| Formula | Case | Method | Remark | Result |
|---|---|---|---|---|
| near-interface C_O plus H in an a-Al₂O₃/a-InGaZnO₄ stack | z = 1.2 Å into amorphous InGaZnO₄, with z = 0 at interface 1 | HSE06 | one site in one model | net spin moment of the cell at charge +4 1 μB; maximum Hirshfeld spin moment on a single atom (C), charge state +4 0.31 μB |
| C_i near the Al₂O₃/4H-SiC(0001) interface | 4.4 Å into amorphous Al₂O₃ from interface 2 (C face, (0001̄), of 4H-SiC), bonded to 1 Al + 2 O at charge +2 and to 3 Al + 1 O at charge -2 | HSE06 | one site in one model | net spin moment of the cell at charge -1 1 μB; C–O bond length, the shortest bond of the C atom, in charge state -1 1.397 Å; IAO partial charge on C (charge state -1) -0.50 e; maximum Hirshfeld spin moment on a single atom (C), charge state -1 0.58 μB |